DFT results

r2SCAN+rVV10 gives H2 adsorbed on methylated amorphous SiO2 (a model of SiOCH), with 2.8 Si-CH3 and 1.4 OH per nm², carrying the product of O-H* + RuCpEt(CO)2 → O-RuEt(CO)2* + CpH (1.45 nm² cell) (remark: one patch of a glass that a learned potential made; the adsorbed molecule has a nearly broken bond; the slab may have a lower form) a μ_cell(after adsorption) − μ_cell(before adsorption), positive for the positive end outward of 0.26 e Å, an adsorption-energy ZPE correction of 0.12 eV and a harmonic adsorption entropy at 250 °C and 1 bar of -128 J/(mol K).

r2SCAN+rVV10 gives SiCl4 adsorbed on amorphous Si3N4 with surface densities of 4.3 NH2 and 4.3 NH per nm² (1.16 nm² cell) (remark: includes a surface proton's move; one patch of a glass that a learned potential made; the slab has a lower form) a μ_cell(after adsorption) − μ_cell(before adsorption), positive for the positive end outward of -1.10 e Å, an adsorption-energy ZPE correction of 0.08 eV and a harmonic adsorption entropy at 250 °C and 1 bar of -169 J/(mol K).